compound & case & method & remark & magnesium-25 quadrupole coupling constant eQV_zz/h [MHz] \\
\hline
rutile (titania) & Mg–Mg complex (MgTi–MgTi), charge -1, spin 1/2, about C1 symmetry, nucleus: Mg with 6 O at 1.90 to 2.07 Å, part of the defect, 2.07 Å from the atom with the most spin & r²SCAN on HSE06 geometries & this charge is never the stable one; the sign means little, as η is near 1 & 4.06 \\